Computed values

Task: estimate the r²SCAN+D3(BJ) result for the O_F defect (site 1 of 3) in monoclinic MgAu2F8 (space group No. 12) (sublattice concentration 1/24).
Answer: substitution energy 2.90 eV

Task: estimate the r²SCAN+rVV10 result for the Se_P defect (next to 1 Al and 3 In) in trigonal InAl3P2As2 (space group No. 156) (sublattice concentration 1/18).
Answer: substitution energy 0.63 eV

Task: estimate the PBEsol result for the Ag_Mg defect in monoclinic MgYCu (space group No. 12) (sublattice concentration 1/12).
Answer: substitution energy -0.26 eV

Task: estimate the AM05 result for the Hf_Nb defect in hexagonal Nb2CSi (space group No. 194) (sublattice concentration 1/16) (remark: doubtful: it includes the strain energy of another functional's geometry).
Answer: substitution energy -0.45 eV

Task: estimate the HSE06 result for the Zn_In defect in tetragonal In2BP3 (space group No. 119) (sublattice concentration 1/10) (remark: doubtful: it includes the strain energy of another functional's geometry).
Answer: substitution energy 0.11 eV

Task: estimate the OFR2 result for the Cu_Zn defect in tetragonal ZrAgZn2 (space group No. 123) (sublattice concentration 1/16) (remark: doubtful: it includes the strain energy of another functional's geometry).
Answer: substitution energy 0.38 eV

Q: What does PBEsol give for the Ni_In defect in bct indium (sublattice concentration 1/32)?
A: The substitution energy is 0.69 eV.

Task: estimate the r²SCAN+D3(BJ)-ATM result for the Nb_Re defect in monoclinic SrReO3 (space group No. 12) (sublattice concentration 1/6).
Answer: substitution energy -2.15 eV